According to r2SCAN meta-GGA, Na2CaOs4P4 [I4/mmm] has a magnetization M of 0.00 μB per atom.

According to r2SCAN meta-GGA, cubic Ni₆CuGe [Fm-3m] has a magnetization M of 0.31 μB per atom.

At the r2SCAN+rVV10 level, tetragonal CdGa₄ [I4/m] shows a magnetization M of 0.00 μB per atom.

According to r2SCAN+U, orthorhombic CuNb₂O₆ (copper niobate) [I222] has a magnetization M of 0.00 μB per atom.